Compound	Case	Functional	Remark	Result
the aqueous cleavage of the Ge-Ge bond of Ge(GeH3)2F-GeH3 (a cluster model of germanium) by F⁻	3 further explicit waters, etchant at 1 mol/L, associative path	PBE0-D3(BJ)/SMD//B3LYP-D4	this method missed its lab check	Gibbs free energy of the reactant complex relative to the separated reactants at 25 °C 34.1 kJ mol⁻¹; relative free energy ΔG of the adduct IM1 at 25 °C (separated reactants taken as zero) 20.1 kJ mol⁻¹; Gibbs free energy of the second intermediate (bond cleaved, new group on the central atom) relative to the separated reactants at 25 °C 125.0 kJ mol⁻¹; ΔG(TS3, H transfer) vs. separated reactants at 25 °C 135.9 kJ mol⁻¹; ΔG of the product complex vs. separated reactants (25 °C) 44.2 kJ mol⁻¹
Si-O bond breaking by H3PO4 in the water-solvated Si(CH3)3-OH cluster model of a low-permittivity organosilicate	3 additional explicit water molecules, 1 M etchant, direct pathway without adduct formation	ωB97M-V/C-PCM//B3LYP-D4	this method missed its lab check	Gibbs free energy of the reactant complex relative to the separated reactants at 25 °C 21.7 kJ mol⁻¹; ΔG of the product complex vs. separated reactants (25 °C) 1.3 kJ mol⁻¹
aqueous cleavage of the Sn-O bond of Sn(OH)3-OZn(OH)(H2O)2 (a cluster model of an oxide of In, Ga, Zn or Sn, such as IGZO or ITO) by water	pure-water hydrolysis, 3 explicit water molecules added	ωB97M-V/SMD//B3LYP-D4	this method missed its lab check; includes the metal's uptake of water; the metal may hold too few waters; forms with a further bridge, which can be much lower, were left out	Gibbs free energy of the reactant complex relative to the separated reactants at 25 °C -104.7 kJ mol⁻¹; ΔG‡ (Sn–O cleavage, 25 °C, vs. separated reactants) -50.0 kJ mol⁻¹; ΔG of the product complex vs. separated reactants (25 °C) -58.0 kJ mol⁻¹
the aqueous cleavage of the Ge-H bond of GeH(GeH3)2-H (a cluster model of germanium) by HF	4 further explicit waters, etchant at 1 mol/L, direct path with no adduct	ωB97M-V/SMD//B3LYP-D4	this method missed its lab check	Gibbs free energy of the reactant complex relative to the separated reactants at 25 °C 26.2 kJ mol⁻¹; activation free energy ΔG‡ for Ge–H scission with Ge–F bond formation and 5 H transfers at 25 °C (referenced to infinitely separated reactants) 142.8 kJ mol⁻¹; ΔG of the product complex vs. separated reactants (25 °C) 21.4 kJ mol⁻¹
rupture of the Si–N linkage of Si(NH2)3–NHSiF3 (a molecular model of silicon nitride) by HF and H3O⁺ acting together in water	associative route in 1 M pre-associated etchant with 3 extra explicit solvent waters	PBE0-D3(BJ)/SMD//B3LYP-D4	this method missed its lab check	Gibbs free energy of the reactant complex relative to the separated reactants at 25 °C -25.4 kJ mol⁻¹; Gibbs energy of activation for TS1 measured from the separated reactants (Si-O formation and H transfer, 25 °C) -2.5 kJ mol⁻¹; relative free energy ΔG of the adduct IM1 at 25 °C (separated reactants taken as zero) -38.4 kJ mol⁻¹; ΔG(IM2) relative to isolated reactants (adduct, T = 25 °C) -84.0 kJ mol⁻¹; ΔG(TS3, H transfer) vs. separated reactants at 25 °C -74.2 kJ mol⁻¹; free energy of adduct intermediate IM3 with respect to the isolated reactants at 25 °C -80.1 kJ mol⁻¹
reaction of H3O⁺(aq) with the In2O3 model cluster In(OH)2(H2O)-OIn(OH)2(H2O) that hydrolyzes the In–O bond	hydrolysis reaction, 3 additional explicit waters, etchant concentration 1 mol/L	ωB97M-V/C-PCM//B3LYP-D4	this method missed its lab check; includes the metal's uptake of water; the metal may hold too few waters; forms with a further bridge, which can be much lower, were left out	Gibbs free energy of the reactant complex relative to the separated reactants at 25 °C -97.1 kJ mol⁻¹; ΔG‡ (In–O cleavage, 25 °C, vs. separated reactants) -31.4 kJ mol⁻¹; ΔG of the product complex vs. separated reactants (25 °C) -47.4 kJ mol⁻¹
aqueous-phase hydrolysis of the In-Sb linkage by water in the InCl2(H2O)-SbH2 cluster representing InSb	pure-water hydrolysis, 3 explicit water molecules added	PBE0-D3(BJ)/SMD//B3LYP-D4	this method missed its lab check; includes the metal's uptake of water; the metal may hold too few waters	Gibbs free energy of the reactant complex relative to the separated reactants at 25 °C -2.8 kJ mol⁻¹; relative Gibbs free energy of transition state 1 (H transfer, 25 °C, separated reactants = 0) 111.0 kJ mol⁻¹; ΔG(intermediate) vs. separated reactants (bond intact, no new ligand on the metal except H2O, 25 °C) 84.9 kJ mol⁻¹; ΔG_TS2 relative to the free reactants (In-Sb breaking, T = 25 °C) 88.4 kJ mol⁻¹; ΔG of the product complex vs. separated reactants (25 °C) 81.7 kJ mol⁻¹
aqueous cleavage of the Si-O bond of SiF2-O in the ring SiF2O(SiH2O)2 (a cluster model of strained SiO2) by acid hydrolysis with H3O⁺	3 additional explicit H₂O, etchant at 1 mol L⁻¹, associative reaction path	ωB97M-V/SMD//B3LYP-D4	this method missed its lab check; probably too high, as the hydronium must stay beside the bond	Gibbs free energy of the reactant complex relative to the separated reactants at 25 °C 33.8 kJ mol⁻¹; relative free energy ΔG of the adduct IM1 at 25 °C (separated reactants taken as zero) 68.3 kJ mol⁻¹; Gibbs free energy of TS2 (2 H transfers) relative to the separated reactants at 25 °C 78.6 kJ mol⁻¹; ΔG(IM2) relative to isolated reactants (adduct, T = 25 °C) 66.3 kJ mol⁻¹; ΔG of the product complex vs. separated reactants (25 °C) 34.8 kJ mol⁻¹
aqueous cleavage of the Si-O bond of SiF-O at a corner of the cage Si4O6, whose other corners bear H (a cluster model of SiO2) by H3PO4	3 additional explicit H₂O, etchant at 1 mol L⁻¹, associative reaction path	ωB97M-V/C-PCM//B3LYP-D4	this method missed its lab check	Gibbs free energy of the reactant complex relative to the separated reactants at 25 °C 24.8 kJ mol⁻¹; activation free energy from the separated reactants to the first transition state (Si–O bond formation) at 25 °C 31.5 kJ mol⁻¹; relative free energy ΔG of the adduct IM1 at 25 °C (separated reactants taken as zero) 34.6 kJ mol⁻¹; Gibbs energy of the Si–O bond-forming transition state (TS2) at 25 °C measured from the reactants at infinite separation 39.8 kJ mol⁻¹; ΔG(IM2) relative to isolated reactants (adduct, T = 25 °C) 12.7 kJ mol⁻¹; free energy of adduct intermediate IM3 with respect to the isolated reactants at 25 °C 25.5 kJ mol⁻¹
SiHF2-GeH3 + CH3C(O)OOH reaction in water (Si-Ge bond oxidation, cluster model of SiGe)	with 3 extra water molecules treated explicitly, 1 mol L⁻¹ etchant, oxidation via a multistep mechanism	ωB97M-V/C-PCM//B3LYP-D4	this method missed its lab check	Gibbs free energy of the reactant complex relative to the separated reactants at 25 °C 26.0 kJ mol⁻¹; Gibbs energy of activation for TS1 measured from the separated reactants (Si-O formation and H transfer, 25 °C) 35.2 kJ mol⁻¹; G(adduct intermediate) − G(separated reactants) at 25 °C 42.7 kJ mol⁻¹; ΔG(isolated reactants → TS2) at 25 °C (Ge-O formation, Si-Ge and O-O cleavage and H transfer in TS2) 60.7 kJ mol⁻¹; ΔG of the product complex vs. separated reactants (25 °C) -446.9 kJ mol⁻¹
HF/HCl-induced Si–O scission in Si(OH)3-OSiH3 (a cluster mimicking SiO2) in aqueous medium	associative route in 1 M pre-associated etchant with 3 extra explicit solvent waters	ωB97M-V/SMD//B3LYP-D4	this method missed its lab check	Gibbs free energy of the reactant complex relative to the separated reactants at 25 °C 13.3 kJ mol⁻¹; Gibbs energy of activation for TS1 measured from the separated reactants (Si-F formation and H transfer, 25 °C) 57.0 kJ mol⁻¹; relative free energy ΔG of the adduct IM1 at 25 °C (separated reactants taken as zero) 37.2 kJ mol⁻¹; free energy of the hydrogen-transfer transition state TS2 with respect to the isolated reactants at 25 °C 40.7 kJ mol⁻¹; ΔG(IM2) relative to isolated reactants (adduct, T = 25 °C) 31.5 kJ mol⁻¹; ΔG of the product complex vs. separated reactants (25 °C) 5.2 kJ mol⁻¹
aqueous cleavage of the Si-N bond of Si(NH2)3-NH2 (a cluster model of silicon nitride) by NH2OH (by its O)	3 additional explicit H₂O, etchant at 1 mol L⁻¹, associative reaction path	ωB97M-V/C-PCM//B3LYP-D4	this method missed its lab check	Gibbs free energy of the reactant complex relative to the separated reactants at 25 °C 28.0 kJ mol⁻¹; activation free energy from the separated reactants to the first transition state (Si–O bond formation) at 25 °C 76.5 kJ mol⁻¹; G(adduct intermediate) − G(separated reactants) at 25 °C 17.4 kJ mol⁻¹; ΔG_TS2 relative to the free reactants (Si-N breaking, T = 25 °C) 12.7 kJ mol⁻¹; ΔG of the product complex vs. separated reactants (25 °C) -32.7 kJ mol⁻¹